Calculated properties

Calculations on Pt2BeGa (Fm-3m) with DFT-PBEsol yield a lowest optical phonon frequency at Γ (imaginary shown as negative) of 99.50 cm^-1. Calculations on Ni5Fe3 (Pm) with MACE-MPA-0 (machine-learned potential) yield a lowest optical phonon frequency at Γ (imaginary shown as negative) of 90.55 cm^-1. Calculations on Sc2YN3 (P-3m1) (-2.4% biaxial strain in (0001), no Poisson relaxation) with MACE-MPA-0+D3(BJ) (machine-learned potential) yield a lowest optical phonon frequency at Γ (imaginary shown as negative) of 164.7 cm^-1. Calculations on ZnBa2N2 (I4/mmm) (-3% biaxial strain in (100), no Poisson relaxation) with DFT (LDA) yield a lowest optical phonon frequency at Γ (imaginary shown as negative) of 50.37 cm^-1.